Calculated properties

A neutral V vacancy (site 1 of 2) in TaNb3V2C3 (P3m1) (36-atom cell) was studied in r²SCAN, where its mean outward shift of the defect site's first shell of neighbours equals 0.072 Å and its largest shift of a host atom equals 0.119 Å.
Within r²SCAN, a neutral tellurium monovacancy (V_Te) (site 1 of 2) in Ge4SSeTe2 (R3m, #160) (32-atom cell) is found to have a mean outward shift of the defect site's first shell of neighbours of -0.215 Å and a largest shift of a host atom of 0.570 Å.
A neutral cesium monovacancy (V_Cs) in InHg2CsTe4 (I222, #23) (32-atom cell) was studied in r²SCAN, where its mean outward shift of the defect site's first shell of neighbours equals -0.025 Å and its largest shift of a host atom equals 0.055 Å.
A neutral palladium monovacancy (V_Pd) (next to 7 Au, 1 In and 4 Pd) in InAu5Pd6 (Immm, #71) (36-atom cell) was studied in r²SCAN, where its mean outward shift of the defect site's first shell of neighbours equals -0.048 Å and its largest shift of a host atom equals 0.111 Å.
Within r2SCAN+D3(BJ), a neutral iodine antisite on the chlorine site (I_Cl) in ZrI2Cl (Amm2, #38) (32-atom cell) is found to have a mean outward shift of the defect site's first shell of neighbours of -0.007 Å and a largest shift of a host atom of 0.232 Å.
Within r²SCAN, a neutral lead monovacancy (V_Pb) in SnPbS2 (P-1, #2) (32-atom cell) is found to have a mean outward shift of the defect site's first shell of neighbours of 0.137 Å.
Within r²SCAN, a neutral N vacancy (site 3 of 5) in Ga6N5As (Cm) (24-atom cell) is found to have a mean outward shift of the defect site's first shell of neighbours of -0.077 Å and a largest shift of a host atom of 0.226 Å.
A neutral tungsten monovacancy (V_W) (6-fold site) in AlWNb2C2 (P3m1, #156) (48-atom cell) was studied in r²SCAN, where its mean outward shift of the defect site's first shell of neighbours equals 0.014 Å and its largest shift of a host atom equals 0.068 Å.